First-principles data

We ran optB88-vdW//rev-vdW-DF2 on HCOOH(ads) → CHOH(ads) + O(ads) on Ru(10-15) at a PhEt precoverage of 1.8 nm⁻² (1.69 nm² cell, PhEt: ethylbenzene) (remark: the same calculation in rev-vdW-DF2 missed its lab check on clean surfaces' barriers) and found that its activation barrier for the back reaction starting from separately adsorbed products is 1.43 eV.
We ran rev-vdW-DF2 on the reaction RhCp(CO)2* → Rh(cyclo[CCHCHCHCH])(CO)2* + H* on Rh(111) precovered with 5.7 CO per nm² (1.57 nm² cell) (remark: this method missed its lab check on clean surfaces' barriers; a ligand is bound by another atom than usual; an adsorbate's ring lies on the surface, and has nearly left its metal; the barrier may be too high, as the path starts above the reactants' lowest state) and found that its activation barrier for the back reaction starting from separately adsorbed products is 1.27 eV.
When the decomposition of surface-bound H2O to surface-bound OH and H on Ir(111) with 7.8 coadsorbed CO per nm² (1.03 nm² cell) is calculated with RPBE//rev-vdW-DF2 (remark: the layer rearranges into a higher form than its reference, and a lower one may exist), the activation barrier for the back reaction starting from separately adsorbed products is 0.51 eV and the saddle-point energy with respect to the gaseous reactant is 1.39 eV.
When the step NH3* + Br* → NH2* + HBr* on Mo(321) with a preadsorbed Br coverage of 6.3 nm⁻² (1.11 nm² cell) is calculated with rev-vdW-DF2 (remark: this method missed its lab check on clean surfaces' barriers), the activation barrier for the back reaction starting from separately adsorbed products is 0.42 eV.